DFT results

Crystal & Symmetry & System & Method & Remark & Surface energy γ [J m-2] \\
\hline
ZnPt$_{5}$P(1 1 2) surface & P4/mmm, no. 123 & - & r²SCAN & - & 1.57 \\
Ta$_{2}$Fe$_{2}$LaSr$_{3}$O$_{12}$(1 0 -1) surface & P1, no. 1 & - & r²SCAN & - & 1.16 \\
MoCrLaCaO$_{6}$(1 1 0) surface & Pc, no. 7 & - & r²SCAN & may be polar & 1.50 \\
SnBeAsP(1 1 -1) surface & Cc, no. 9 & - & r²SCAN & may be polar & 0.98 \\
In$_{2}$Ag$_{2}$GeS$_{6}$(1 1 0) surface & Cc, no. 9 & - & r²SCAN+rVV10 & - & 0.44 \\
InCd$_{2}$AgS$_{4}$(3 1 -3) surface & Cm, no. 8 & - & r²SCAN+rVV10 & - & 0.56 \\
AlFe$_{6}$B$_{2}$(0 1 0) surface & Immm, no. 71 & - & r²SCAN & - & 2.37 \\
Sn$_{2}$KRbO$_{3}$(01-15) surface & R-3m, no. 166 & - & r²SCAN+rVV10 & - & 0.58 \\
Co2FeAl & Fm-3m & (110) surface & r²SCAN & - & 2.53 \\
Sr2FeTaO6 & P21/c & (11-2) surface & r²SCAN & - & 1.27 \\
Ga$_{8}$Rh$_{3}$Y$_{3}$(1 2 3) surface & Immm, no. 71 & - & r²SCAN & - & 1.33 \\
Cd$_{3}$Te$_{2}$S(3 3 -1) surface & Cc, no. 9 & - & r²SCAN & - & 0.31 \\
CuYBaTe$_{3}$(1 3 0) surface & Cmcm, no. 63 & - & r²SCAN & - & 0.35 \\
PbBiVO5 & P-1 & (-321) surface & r²SCAN & - & 0.33 \\
Lu2TiO5 & Cmcm & (110) surface & r²SCAN & - & 0.80 \\
Zn$_{5}$Se$_{4}$S(2 1 0) surface & I-4, no. 82 & - & r²SCAN+rVV10 & - & 0.58 \\
Bi$_{5}$O$_{2}$S$_{5}$(2 0 1) surface & C2/m, no. 12 & - & r²SCAN & perhaps lowered by a distortion & 0.20 \\
ZrBiO$_{4}$(1 -2 0) surface & P-1, no. 2 & - & r²SCAN & - & 0.89 \\
Au4(SO4)Te & P213 & (221) surface & r²SCAN & perhaps lowered by a distortion & 0.29 \\
Fe$_{5}$Ge$_{2}$(1 1 2) surface & C2/m, no. 12 & - & r²SCAN & - & 1.36 \\
PtSrAs(10-13) surface & P6$_{3}$/mmc, no. 194 & - & r²SCAN+rVV10 & - & 1.07 \\
TiTbO$_{3}$F(2 0 1) surface & C2/m, no. 12 & - & r²SCAN & - & 0.80 \\
Ba$_{3}$As$_{2}$P(10-11) surface & P-62m, no. 189 & - & r²SCAN & - & 0.61 \\
CrMg$_{2}$Lu$_{3}$S$_{8}$(01-12) surface & R-3m, no. 166 & - & r²SCAN & - & 0.65 \\
BTGS(10-10) surface & P321, no. 150 & - & r²SCAN & - & 1.06 \\
Cu2MgSnS4 & I-4 & (123) surface & r²SCAN+rVV10 & may be polar & 0.73 \\
sinoite (disilicon dinitride oxide) & - & (1 1 0) facet & GGA-PBEsol & - & 1.93 \\
γ′-tetrairon nitride(3 1 0) surface & - & - & r²SCAN & - & 1.98 \\
YMgIn & P-62m & (21-31) surface & r²SCAN & - & 1.16 \\
InLiSi$_{2}$O$_{6}$ pyroxene(1 1 0) surface & - & - & r²SCAN & - & 0.98 \\
Al$_{2}$Cu$_{2}$NbTa(1 1 0) surface & Amm2, no. 38 & - & r²SCAN & - & 2.28 \\
Sc$_{3}$BO$_{6}$(1 0 1) surface & Pnma, no. 62 & - & r²SCAN & - & 1.49 \\